crystal	space group	case	functional	remark	result
Mg2CdP2	P3m1	-	TASK	-	computed band gap 2.08 eV
MnGa2S4	P-3m1	-	rVV10	not the ground state	lowest optical phonon at the zone centre (negative if imaginary) 38.68 cm⁻¹
tetragonal Ga4SnSb2Se	I-42m	-	DFT (r2SCAN)	-	energy of formation -0.25 eV per atom
orthorhombic CaZnO2	Cmcm	-	r2SCANh	-	computed smallest direct gap 3.685 eV
tetragonal ordered In0.5Sc0.5N	I-42d	in the InGaN2 lattice	hybrid DFT (HSE06)	-	computed smallest direct gap 3.989 eV
MnAlSi	I4mm	-	PET-OMat-S (machine-learned potential)	-	lowest optical phonon at the zone centre (negative if imaginary) 291.5 cm⁻¹
InS	Pnnm	+0.5% biaxial strain in the (100) plane	r2SCAN+rVV10	-	energy relative to the unstrained cell 0.236 meV/atom; mean in-plane stress, positive in tension 0.319 GPa
AuBS2	I-42d	-	rev-vdW-DF2	-	mean electron mass 0.21 electron masses
rhombohedral MgInAlO4	R3m	-	vdW-DF-C09	-	mean electron mass 0.30 electron masses
CdGaSbSe	R3m	-3% biaxial strain in the (0001) plane	r2SCAN0	-	computed smallest direct gap 1.635 eV
rhombohedral Mo2InC	R3m	-	PET-MAD-S 1.6 (machine-learned potential)	without LO-TO splitting	top optical phonon 569 cm⁻¹
tetragonal AgAu	P4/nmm	in the AgIn lattice	WC	-	density of states within about 0.2 eV of the Fermi level 0.316 states/eV per atom